First-principles data

| compound | space group | functional | result |
|---|---|---|---|
| FeTc2O8 | C2/m | r²SCAN+rVV10 | 3d orbital population per Fe atom (occupied states) 5.9; centre of gravity of the occupied Fe 3d states with respect to the Fermi energy -4.41 eV; 4d orbital population per Tc atom (occupied states) 4.3; centre of gravity of the occupied Tc 4d states with respect to the Fermi energy -7.10 eV; 2p orbital population per O atom (occupied states) 4.7; centre of gravity of the occupied O 2p states with respect to the Fermi energy -4.99 eV |
| Sc6Co2Sn | Immm | DFT (r2SCAN) | 5p orbital population per Sn atom (occupied states) 3.5; centre of gravity of the occupied Sn 5p states with respect to the Fermi energy -2.57 eV |
| BiCu6S6 | Cm | DFT (r2SCAN) | 6s orbital population per Bi atom (occupied states) 1.9; centre of gravity of the occupied Bi 6s states with respect to the Fermi energy -10.10 eV; 6p orbital population per Bi atom (occupied states) 2.2; 3d orbital population per Cu atom (occupied states) 9.6; centre of gravity of the occupied Cu 3d states with respect to the Fermi energy -2.39 eV; 3p orbital population per S atom (occupied states) 4.8 |
| AgBi2F11 | Ibam | DFT (r2SCAN) | 4d orbital population per Ag atom (occupied states) 9.6; centre of gravity of the occupied Ag 4d states with respect to the Fermi energy -0.75 eV; 6s orbital population per Bi atom (occupied states) 1.1; centre of gravity of the occupied Bi 6s states with respect to the Fermi energy -9.44 eV; 6p orbital population per Bi atom (occupied states) 0.8; centre of gravity of the occupied Bi 6p states with respect to the Fermi energy -5.09 eV |
| Na2UHf2Te6 | C2/m | r²SCAN+rVV10 | 6d orbital population per U atom (occupied states) 2.4; 5f orbital population per U atom (occupied states) 3.1; centre of gravity of the occupied U 5f states with respect to the Fermi energy -0.92 eV; 5d orbital population per Hf atom (occupied states) 2.8; 5s orbital population per Te atom (occupied states) 1.7; centre of gravity of the occupied Te 5s states with respect to the Fermi energy -11.82 eV |
| Fr2CuBrCl6 | I4/mmm | r²SCAN+rVV10 | 3d orbital population per Cu atom (occupied states) 9.3; occupied Cu 3d band center relative to the valence band maximum -2.64 eV; 4p orbital population per Br atom (occupied states) 4.8; occupied Br 4p band center relative to the valence band maximum -2.32 eV; 3p orbital population per Cl atom (occupied states) 5.5; occupied Cl 3p band center relative to the valence band maximum -1.82 eV |
| Na3Am2(BO3)3 | Amm2 | DFT (r2SCAN) | 6d orbital population per Am atom (occupied states) 1.1; occupied Am 6d band center relative to the valence band maximum -5.05 eV; 5f orbital population per Am atom (occupied states) 6.2; occupied Am 5f band center relative to the valence band maximum -0.76 eV; 2p orbital population per B atom (occupied states) 1.1; occupied B 2p band center relative to the valence band maximum -6.16 eV |
| LaAuO2 | R-3m | DFT (r2SCAN) | 2p orbital population per O atom (occupied states) 4.8; occupied O 2p band center relative to the valence band maximum -2.60 eV |
| Ba3PdBi2 | Pnma | r²SCAN+rVV10 | 6p orbital population per Bi atom (occupied states) 4.7; occupied Bi 6p band center relative to the valence band maximum -1.60 eV |
| NiAl2Se4 | R-3m | r²SCAN+rVV10 | 3d orbital population per Ni atom (occupied states) 8.5; occupied Ni 3d band center relative to the valence band maximum -2.24 eV; 3p orbital population per Al atom (occupied states) 1.7; 4p orbital population per Se atom (occupied states) 4.6; occupied Se 4p band center relative to the valence band maximum -3.51 eV |
| Sn5PTe4 | Imm2 | r²SCAN+rVV10 | 5s orbital population per Sn atom (occupied states) 1.8; centre of gravity of the occupied Sn 5s states with respect to the Fermi energy -6.21 eV; 5p orbital population per Sn atom (occupied states) 2.0; 3p orbital population per P atom (occupied states) 3.7; centre of gravity of the occupied P 3p states with respect to the Fermi energy -2.82 eV; 5s orbital population per Te atom (occupied states) 1.8 |
| Fe5Ir3 | Cmmm | DFT (r2SCAN) | 3d orbital population per Fe atom (occupied states) 6.5; centre of gravity of the occupied Fe 3d states with respect to the Fermi energy -3.45 eV; 5d orbital population per Ir atom (occupied states) 8.1; centre of gravity of the occupied Ir 5d states with respect to the Fermi energy -3.49 eV |
| Ba4AlBi4 | P4_2/nmc | r²SCAN+rVV10 | 5p orbital population per Ba atom (occupied states) 6.0; centre of gravity of the occupied Ba 5p states with respect to the Fermi energy -13.41 eV; 3p orbital population per Al atom (occupied states) 2.1; 6s orbital population per Bi atom (occupied states) 1.8; centre of gravity of the occupied Bi 6s states with respect to the Fermi energy -9.84 eV; 6p orbital population per Bi atom (occupied states) 4.5 |
| Ti2Al | Cmcm | DFT (r2SCAN) | 3d orbital population per Ti atom (occupied states) 2.9; centre of gravity of the occupied Ti 3d states with respect to the Fermi energy -1.22 eV; 3p orbital population per Al atom (occupied states) 2.5; centre of gravity of the occupied Al 3p states with respect to the Fermi energy -2.47 eV |
| Nb4Ru | C2/m | DFT (r2SCAN) | 4d orbital population per Nb atom (occupied states) 4.2; centre of gravity of the occupied Nb 4d states with respect to the Fermi energy -2.09 eV; 4d orbital population per Ru atom (occupied states) 7.2; centre of gravity of the occupied Ru 4d states with respect to the Fermi energy -2.84 eV |
| Ti2FeNi9 | P4/mmm | DFT (r2SCAN) | 3d orbital population per Ti atom (occupied states) 3.0; centre of gravity of the occupied Ti 3d states with respect to the Fermi energy -2.91 eV; 3d orbital population per Fe atom (occupied states) 6.5; centre of gravity of the occupied Fe 3d states with respect to the Fermi energy -3.90 eV; 3d orbital population per Ni atom (occupied states) 8.8; centre of gravity of the occupied Ni 3d states with respect to the Fermi energy -2.30 eV |
| Y9Al3N2 | P-3m1 | DFT (r2SCAN) | 4d orbital population per Y atom (occupied states) 1.9; centre of gravity of the occupied Y 4d states with respect to the Fermi energy -1.94 eV; 3p orbital population per Al atom (occupied states) 2.5; centre of gravity of the occupied Al 3p states with respect to the Fermi energy -1.74 eV; 2p orbital population per N atom (occupied states) 4.1; centre of gravity of the occupied N 2p states with respect to the Fermi energy -4.20 eV |
| Ba2PtSb3 | Fmmm | r²SCAN+rVV10 | 5p orbital population per Sb atom (occupied states) 3.9; centre of gravity of the occupied Sb 5p states with respect to the Fermi energy -2.67 eV |
| AgGa6 | P4/mmm | DFT (r2SCAN) | 4d orbital population per Ag atom (occupied states) 9.7; centre of gravity of the occupied Ag 4d states with respect to the Fermi energy -5.55 eV; 4s orbital population per Ga atom (occupied states) 1.2; centre of gravity of the occupied Ga 4s states with respect to the Fermi energy -5.80 eV; 4p orbital population per Ga atom (occupied states) 1.9; centre of gravity of the occupied Ga 4p states with respect to the Fermi energy -4.23 eV |
| LaBiF6 | Amm2 | DFT (r2SCAN) | 6p orbital population per Bi atom (occupied states) 0.9; occupied Bi 6p band center relative to the valence band maximum -3.57 eV; 2p orbital population per F atom (occupied states) 5.6; occupied F 2p band center relative to the valence band maximum -2.11 eV |
| C9H13NO10 | P-1 | r²SCAN+rVV10 | 2p orbital population per C atom (occupied states) 2.4; occupied C 2p band center relative to the valence band maximum -5.20 eV; 1s orbital population per H atom (occupied states) 0.5; occupied H 1s band center relative to the valence band maximum -6.56 eV; 2p orbital population per O atom (occupied states) 4.7; occupied O 2p band center relative to the valence band maximum -3.63 eV |
| NbV4Cr5 | P4/mmm | DFT (r2SCAN) | 4d orbital population per Nb atom (occupied states) 4.3; centre of gravity of the occupied Nb 4d states with respect to the Fermi energy -2.25 eV; 3d orbital population per V atom (occupied states) 3.9; centre of gravity of the occupied V 3d states with respect to the Fermi energy -1.51 eV; 3d orbital population per Cr atom (occupied states) 5.2; centre of gravity of the occupied Cr 3d states with respect to the Fermi energy -1.60 eV |
| C8H10MnN12 | P-1 | r²SCAN+rVV10 | 3d orbital population per Mn atom (occupied states) 5.2; occupied Mn 3d band center relative to the valence band maximum -2.27 eV; 2p orbital population per C atom (occupied states) 2.3; occupied C 2p band center relative to the valence band maximum -6.44 eV; 2p orbital population per N atom (occupied states) 3.4; occupied N 2p band center relative to the valence band maximum -5.59 eV |
| BaMg2AuIn | I4mm | DFT (r2SCAN) | 5p orbital population per In atom (occupied states) 3.3; centre of gravity of the occupied In 5p states with respect to the Fermi energy -1.56 eV |
| C15H11BrF3NO2S | P21 | r²SCAN+rVV10 | 2p orbital population per C atom (occupied states) 2.6; occupied C 2p band center relative to the valence band maximum -4.85 eV; 1s orbital population per H atom (occupied states) 0.7; occupied H 1s band center relative to the valence band maximum -5.51 eV; 2p orbital population per O atom (occupied states) 4.2; occupied O 2p band center relative to the valence band maximum -4.44 eV |
| LaNiSb3 | Pbcm | DFT (r2SCAN) | 5d orbital population per La atom (occupied states) 2.2; centre of gravity of the occupied La 5d states with respect to the Fermi energy -2.71 eV; 4f orbital population per La atom (occupied states) 0.2; centre of gravity of the occupied La 4f states with respect to the Fermi energy -1.57 eV; 3d orbital population per Ni atom (occupied states) 8.9; centre of gravity of the occupied Ni 3d states with respect to the Fermi energy -2.16 eV |
| GaSn | Pm-3m | DFT (r2SCAN) | 5p orbital population per Sn atom (occupied states) 2.2; centre of gravity of the occupied Sn 5p states with respect to the Fermi energy -3.50 eV |
| Li2Ca3MgSi2N6 | C2/m | DFT (r2SCAN) | 3p orbital population per Si atom (occupied states) 1.1; occupied Si 3p band center relative to the valence band maximum -3.94 eV; 2p orbital population per N atom (occupied states) 4.7; occupied N 2p band center relative to the valence band maximum -2.21 eV |
| HfZr2Ir2CuAl3 | Amm2 | DFT (r2SCAN) | 3d orbital population per Cu atom (occupied states) 9.7; centre of gravity of the occupied Cu 3d states with respect to the Fermi energy -4.16 eV; 3p orbital population per Al atom (occupied states) 2.4; centre of gravity of the occupied Al 3p states with respect to the Fermi energy -3.30 eV |
| CeFe2Si2 | I4/mmm | DFT (r2SCAN) | 5d orbital population per Ce atom (occupied states) 2.6; centre of gravity of the occupied Ce 5d states with respect to the Fermi energy -2.75 eV; 4f orbital population per Ce atom (occupied states) 1.0; centre of gravity of the occupied Ce 4f states with respect to the Fermi energy -0.44 eV; 3d orbital population per Fe atom (occupied states) 6.7; centre of gravity of the occupied Fe 3d states with respect to the Fermi energy -2.72 eV |
| Gd3Co11B4 | P6/mmm | DFT (r2SCAN) | 2p orbital population per B atom (occupied states) 2.7; centre of gravity of the occupied B 2p states with respect to the Fermi energy -3.99 eV |
| SrNi2In | R-3m | DFT (r2SCAN) | 3d orbital population per Ni atom (occupied states) 9.0; centre of gravity of the occupied Ni 3d states with respect to the Fermi energy -1.51 eV; 5s orbital population per In atom (occupied states) 1.4; centre of gravity of the occupied In 5s states with respect to the Fermi energy -6.19 eV; 5p orbital population per In atom (occupied states) 2.8; centre of gravity of the occupied In 5p states with respect to the Fermi energy -2.54 eV |